monoclinic Co1 Fe2 Mn3 (space group P2/m), under 8 GPa by DFT (PBEsol) => density of states within about 0.4 eV of the Fermi level 1.248 states/eV per atom, largest spin moment on one atom 1.042 μB